crystal  case  method  remark  result
CH$_{2}$C adsorbed on Al-terminated theta-CuAl$_{2}$(001)  -  rev-vdW-DF2  -  shortest bond from adsorbate C to surface Al 1.98 Å; C-C bond length within the adsorbate 1.40 Å; C-H bond length within the adsorbate 1.10 Å
CF$_{3}$ on clean NiAl(110)  molecularly adsorbed at 1.08 per nm²  vdW-DF2  at best metastable, as a reacted form is lower in r2SCAN+rVV10  shortest bond from adsorbate C to surface Al 2.09 Å